YbHf2Ta3Ge3 (ytterbium hafnium tantalum germanide) (I4/mmm)
functional: the free ion's multiplets
theoretical free-ion effective moment per f ion at 300 K: 4.5 Bohr magnetons

YbOI (P4/nmm)
functional: the free ion's multiplets
theoretical free-ion effective moment per f ion at 300 K: 4.5 Bohr magnetons